Calculated properties

Cs2K3TlO4 in P21/m | r2SCAN meta-GGA | magnetic moment per atom 0.0 μB per atom
orthorhombic Cs$_{2}$Pd$_{2}$Se$_{5}$ in #69 | HSEsol | magnetic moment per atom 0.0 μB per atom
Fr2KMnO4 in P21/m | r²SCAN+U | magnetic moment per atom 0.0 μB per atom
tetragonal Rh$_{2}$CdGe in #139 | r2SCAN meta-GGA | magnetic moment per atom 0.0 μB per atom
gamma-chromium oxide hydroxide in #36 | r²SCAN+rVV10 | magnetic moment per atom 0.0 μB per atom
rhombohedral MnZrO$_{3}$ in #161 | r2SCAN meta-GGA | magnetic moment per atom 0.0 μB per atom
PaOBrF2 in Pnma | r²SCAN+rVV10 | magnetic moment per atom 0.0 μB per atom
tetragonal HfTa$_{2}$Os$_{4}$IrB$_{2}$ in #127 | DFT (PBE) | magnetic moment per atom 0.0 μB per atom